Simulation summary

Rb2NpF8 (I4/mmm) by r2SCAN → net spin moment 0.1 μB/atom